Calculated properties

Formula, Functional, Al-I distance in the transition state (breaking bond) [Å], Magnitude of the transition state's imaginary frequency (rigid slab) [cm-1], Net Bader charge on the adsorbate in the transition state [e], Zero-point correction to the forward barrier [eV]
Al(CH3)2I(ads) → Al(CH3)2(ads) + I(ads) on Al-terminated Al3Ta(110), rev-vdW-DF2, 3.44, 26, -0.97, 0.00